Calculated properties

According to GGA-PBEsol, BaPbHf2O6 in Pmm2 (+0.8% uniaxial strain along [001]) has a volume per atom of 14.2 Å3/atom.